First-principles data

RbNaTa4O12 (space group F-43m)
functional: PBEsol
formation energy: -2.48 eV per atom

W3MoSi8 (space group No. 65)
functional: PBE
formation energy: -0.38 eV per atom

Sn3S2Se4 (space group No. 12), 2D slab, layer count 1
functional: PBE+D3(BJ)
formation energy: -0.33 eV per atom

Ni2PAs (space group No. 12)
functional: PET-OMat-S (machine-learned potential)
formation energy: -0.36 eV per atom

Ta2Nb2As3P (space group No. 1)
functional: PBE
formation energy: -0.70 eV per atom

SrAgCoAs2 (space group P4/nmm)
functional: PET-OMat-S (machine-learned potential)
formation energy: -0.55 eV per atom

WMo2Si6 (space group C222)
functional: PET-OMAD-S+D3(BJ) (machine-learned potential)
formation energy: -0.64 eV per atom

Ta2WMo2 (space group No. 69)
functional: PBEsol
formation energy: -0.08 eV per atom

Ga2TeSe (space group No. 186), 2D slab, layer count 1
functional: PBE+D3(BJ)
formation energy: -0.35 eV per atom

Ag4Mg2Ge2Te7S (space group No. 1)
functional: PBEsol
formation energy: -0.24 eV per atom

MgAu2TiGe2 (space group No. 160)
functional: PET-OMat-S (machine-learned potential)
formation energy: -0.32 eV per atom

LuVAs2Cl2 (space group Pm)
functional: PBE+D3(BJ)
formation energy: -0.86 eV per atom

GeBiSbTe4 (space group No. 8), 2D slab, layer count 1
functional: LDA
remark: doubtful: it includes the strain energy of another functional's geometry
formation energy: -0.08 eV per atom

LuInO3 (space group No. 12)
functional: MACE-MPA-0 (machine-learned potential)
formation energy: -2.71 eV per atom

HfSSe (space group No. 164)
functional: PBE
remark: doubtful: it includes the strain energy of another functional's geometry
formation energy: -1.52 eV per atom

MgZn4O5 (space group No. 12)
functional: PBEsol
formation energy: -1.64 eV per atom